First-principles data

Zr adatom on free-standing single-layer 1T-PtSe2 with a V_Pt monovacancy, relaxed adsorption geometry, approach from above by r2SCAN+rVV10 (remark: the atom pulls one of the sheet's from its place) → Bader charge of Zr 2.03 e, Hirshfeld moment of Zr 0.00 μB, net spin moment 0.0 μB, shortest Zr-Se distance 2.61 Å
hydroxylated monoclinic ZrO2(-111) surface (4.5 bridging OH/nm²), surface Zr atom (bonded to 7 O and H; 1.7 Å below the adsorbate-free surface's top heavy atom) beside intact adsorbed trisilylamine, coverage 0.75 × 10¹⁴ cm⁻² by r2SCAN on r2SCAN+rVV10 geometries → Bader charge of Zr (ground state) 2.62 e, Bader charge of Zr (with the core hole, counting its charge) 2.64 e
adsorbate-free Ge(100) with buckled Ge-Ge dimers in a p(2×2) arrangement, Zr atom (in Cl3Zr; bonded to 3 Cl, and to 3 Ge of the surface) of the adsorbed product of the step ZrCl4 → ZrCl3* + Cl*, coverage 0.78 × 10¹⁴ cm⁻² by r2SCAN on r2SCAN+rVV10 geometries (remark: the product may have lower forms) → Bader charge of Zr (ground state) 2.00 e
WC [P-6m2], zirconium diffusion by exchange with a vacancy, occupying the W lattice site, associated with a missing W atom by r2SCAN → Bader charge of Zr (at the transition state) 1.87 e, magnetic moment of Zr (at the transition state) 0 μB, relaxation volume (at the transition state) 5.3 Å³, shortest Zr-C distance (at the transition state) 2.23 Å, shortest Zr-W distance (at the transition state) 2.85 Å
bare (0001) β-Si3N4, Zr atom (bonded to 4 N, and to 3 N of the surface) of intact adsorbed Zr(NEtMe)4, coverage 0.67 × 10¹⁴ cm⁻² by r2SCAN on r2SCAN+rVV10 geometries (remark: the surface is metastable, as it has a lower form; partly dissociated, with a bond stretched by over 18%) → Bader charge of Zr (ground state) 2.43 e, Bader charge of Zr (with the core hole, counting its charge) 2.28 e, adsorbate's gain of Bader electrons with the core hole (which overstates the charge transfer) 0.54
an extra Zr atom in amorphous Ni50Ta50, relaxed from the largest voids, mean over sites by r2SCAN (remark: a learned potential made the glass) → Bader charge of Zr (at the easiest hop's saddle) 1.26 e, Bader volume of Zr (at the easiest hop's saddle) 13.8 Å³, magnetic moment of Zr (at the easiest hop's saddle) 0 μB, distance from Zr to its nearest atom (at the easiest hop's saddle) 2.48 Å
orthorhombic-phase Hf0.5Zr0.5O2 layer contacted on both sides by tungsten (001), Zr atom (bonded to 6 O at 2.07 to 2.53 Å and 1 H at 2.31 Å; bonded to the added H; 2.5 Å into the orthorhombic Hf0.5Zr0.5O2 from the electrode's outer plane that the polarization points away from) at interstitial H (1.5 Å into the orthorhombic Hf0.5Zr0.5O2 from the electrode's outer plane that the polarization points away from) in a stack by r2SCAN (remark: one small model of the interface) → Bader charge of Zr (ground state) 2.39 e, gain of electrons on the atom with a core hole (in the bands within about 1 eV of the Fermi level) 0.60